r2SCAN meta-GGA predicts that a Ce_Ga center in GaP has a distance from the Ce atom to its nearest neighbour, P (charge +1) of 2.60 Å, a displacement of the Ce atom from the lattice site (charge +1) of 1.03 Å, a distance from the Ce atom to its nearest neighbour, P (charge 0) of 2.64 Å and a displacement of the Ce atom from the lattice site (charge 0) of 1.02 Å.